Simulation summary

When Cr on Mg's site in BaMg2P2 (P-3m1) is calculated with HSE06, the (+/2+) level relative to the valence band maximum is 0.21 eV, the (+/2+) level's depth below the conduction band minimum is 1.58 eV, the (0/+) level relative to the valence band maximum is 0.54 eV, the (0/+) level's depth below the conduction band minimum is 1.24 eV, the (-/0) level relative to the valence band maximum is 1.30 eV and the (-/0) level's depth below the conduction band minimum is 0.48 eV. We ran r2SCAN with HSE06 band edges on Li on the Zn site (LiZn) in ordered Mg$_{0.5}$Zn$_{0.5}$Se$_{0.5}$S$_{0.5}$ (P3m1) and found that its (-/0) level relative to the valence band maximum is 0.57 eV and its (-/0) level's depth below the conduction band minimum is 2.29 eV.